Compound; Space group; System; Functional; Remark; Result; measured
trigonal Cs2 In5 Pd3 Rb1; P-3m1; -; r2SCAN+rVV10, with faces that a learned potential relaxed and DFT didn't; -; formation energy of a 5 nm nanoparticle from MLIP-relaxed slabs (no DFT relaxation) -0.272 eV per atom; -
tetragonal I1 O9 Ta1 Ti1 V2(001); P4/n; -; r2SCAN+rVV10; -; surface energy per unit area 0.24 J/m2; -
SrSiP2; P212121; -; r2SCANh; -; formation energy from the elements -0.84 eV per atom; -
BiAlS3; C2/m; -; r2SCAN+rVV10; -; "crystal density 4.52 g/cm³; decomposition energy (negative if stable) 63 meV atom⁻¹; energy of cohesion 3.88 eV per atom"; -
hexagonal Ba1 Cu18 La1 Mg4; P-6m2; compare: mixture; DFT (PBEsol); -; "PBEsol equilibrium volume 14.67 Å³ per atom; E_f (PBEsol) -0.095 eV per atom"; -
stannite CZGSe; I-42m; -; HSE06 hybrid DFT; -; formation energy from the elements -0.49 eV per atom; -
orthorhombic Ba5 Bi1 Ge1 Na1 O2; Pnnm; -; HSE06 hybrid DFT; -; "calculated smallest direct gap 0.24 eV; crystal density 5.60 g/cm³; decomposition energy (negative if stable) 27 meV atom⁻¹"; -
rhombohedral Hf1 In6 Lu21 N28(01-12); R-3; -; r2SCAN meta-GGA; -; surface energy per unit area 1.75 J/m2; -
θ-copper dialuminide; -; -; DFT (PBEsol); -; formation energy from the elements -0.17 eV per atom; formation enthalpy -40.2 kJ/mol (θ)
monoclinic Al10 Si2 Sr3(31-3); C2/m; -; r2SCAN meta-GGA; -; WF 3.76 eV; -
Rb3Ta3W13S32; P-6m2; -; r2SCAN+rVV10; -; "modulus of elasticity in shear 24 GPa; elastic modulus (E) 59 GPa"; -
cubic Ba7 Cs1 O24 Zr8; Pm-3m; -; r2SCAN meta-GGA; -; "crystal density 6.12 g/cm³; decomposition energy (negative if stable) 26 meV atom⁻¹; energy of cohesion 6.67 eV per atom; D(EF) 0.37 per eV per atom"; -
Ta2NiRhB2; Pmn21; -; r2SCAN meta-GGA; -; bulk elastic modulus 292 GPa; -
blue gold (AuIn2); -; H interstitial defect (H_{i}); MS2; in a cell of 12 atoms; "H binding energy (one added atom) -0.99 eV; V(host + one H atom) − V(host) 6.7 Å^3"; -
Li2Pd2Al; I4/mmm; -; DFT (PBEsol); -; bulk elastic modulus 48 GPa; -
tetragonal Bi3 Mo15 Sn2; P4/mmm; -; r2SCAN+rVV10; -; "crystal density 10.01 g/cm³; energy of cohesion 5.20 eV per atom; D(EF) 0.515 per eV per atom"; -
triclinic Mg8 Mo1 Sb15 Sn7 Te1; P1; -; r2SCANh; -; net magnetic moment μ 0.00 Bohr magnetons per atom; -
cubic Ag1 Hf6 Hg1(211); Pm-3; -; r2SCAN+rVV10; -; WF 3.85 eV; -
Ba2FeO4; I4/mmm; -; r2SCAN meta-GGA; the magnetic order is undecided; net magnetic moment μ 0.56 Bohr magnetons per atom; -
Li12Mo5PoO24; P1; -; HSE06 hybrid DFT; -; calculated band gap Eg 3.81 eV; -
rhombohedral Rb1 S2 Y1(10-14); R-3m; -; r2SCAN+rVV10; -; surface energy per unit area 0.51 J/m2; -
hexagonal Al1 Ni1 O7 Sm3; P6_3; -; r2SCAN meta-GGA; -; cell volume per atom 12.7 Å³ per atom; -
Sc6Os6AuGa16; Fm-3m; -; r2SCAN meta-GGA; -; formation energy from the elements -0.49 eV per atom; -
orthorhombic Ba1 Hf1 S2 Se1; Pnma; -; r2SCAN meta-GGA; -; "crystal density 5.96 g/cm³; decomposition energy (negative if stable) 24 meV atom⁻¹; energy of cohesion 5.44 eV per atom"; -
triclinic S13 Sc2 Zr5(-432); P-1; -; r2SCAN+rVV10; -; surface energy per unit area 0.59 J/m2; -
K2TlSc3O6; C2/m; -; HSEsol; -; "calculated smallest direct gap 3.98 eV; calculated energy gap including spin-orbit interaction 3.49 eV; crystal density 5.21 g/cm³; decomposition energy (negative if stable) 54 meV atom⁻¹"; -
Ta2Sb3S4; P-1; -; r2SCAN+D4; -; cell volume per atom 23.9 Å³ per atom; -
Ta3Mo3S2; Amm2; -; r2SCAN+rVV10; -; "crystal density 11.08 g/cm³; decomposition energy (negative if stable) 277 meV atom⁻¹; energy of cohesion 6.50 eV per atom; D(EF) 0.55 per eV per atom"; -
triclinic As8 Bi22 La1 Mo1 Se24; P1; -; r2SCAN+rVV10; -; formation energy from the elements -0.33 eV per atom; -
rhombohedral B6 O12 U1; R-3; -; r2SCAN meta-GGA; -; "modulus of elasticity in shear 21 GPa; elastic modulus (E) 54 GPa"; -
cubic yttrium tungstate; P2_13; -; HSE06 hybrid DFT; -; "calculated smallest direct gap 6.30 eV; calculated energy gap including spin-orbit interaction 6.25 eV"; -
orthorhombic N1 O2 Sm1 Ti1; Pmc2_1; -; r2SCANh; -; crystal density 6.93 g/cm³; -